{"formula": "the reaction Ru(dmbd)* → Ru(CH3C(CH)C(CH2)CH3)* + H* on Ru(0001)", "case": "dmbd: 2,3-dimethylbutadiene", "xc": "harmonic transition-state theory on RPBE//rev-vdW-DF2", "log10 of the forward rate constant in s⁻¹ (200 °C)": 3.6, "log10 of the forward rate constant in s⁻¹ (300 °C)": 5.1, "log10 of the forward rate constant in s⁻¹ (400 °C)": 6.1, "log10 of the backward rate constant in s⁻¹ (300 °C, per site at unit coverages)": 8.1}
{"formula": "MoO(OH)I2* + H* → MoOI2* + H2O* on Mo(110)", "xc": "harmonic transition-state theory on RPBE//rev-vdW-DF2", "remark": "only an estimate, as no saddle converged; further bonds break past the saddle", "log10 of the forward rate constant in s⁻¹ (200 °C, per site at unit coverages)": -0.1, "log10 of the forward rate constant in s⁻¹ (300 °C, per site at unit coverages)": 2.3, "log10 of the forward rate constant in s⁻¹ (400 °C, per site at unit coverages)": 3.9, "log10 of the backward rate constant in s⁻¹ (300 °C, per site at unit coverages)": 9.5}
{"formula": "the reaction SiHCl3* → SiCl3* + H* on Rh(111)", "xc": "harmonic transition-state theory on RPBE//rev-vdW-DF2", "remark": "it probably has a faster way to split; no saddle, as the path falls straight to the products; the reactant is unbound in this method, so this means little", "log10 of the forward rate constant in s⁻¹ (200 °C)": 13.0, "log10 of the forward rate constant in s⁻¹ (300 °C)": 13.1, "log10 of the forward rate constant in s⁻¹ (400 °C)": 13.0}
{"formula": "the reaction Mo(N(CH3)2)2(NH2)* → Mo(N(CH3)2)(NH2)* + N(CH3)2* on Mo/N-terminated β-Mo2N(001)", "xc": "harmonic transition-state theory on rev-vdW-DF2", "remark": "this method missed its lab check on barriers", "log10 of the forward rate constant in s⁻¹ (200 °C)": 6.0, "log10 of the forward rate constant in s⁻¹ (300 °C)": 6.9, "log10 of the forward rate constant in s⁻¹ (400 °C)": 7.5, "log10 of the backward rate constant in s⁻¹ (300 °C, per site at unit coverages)": 6.8}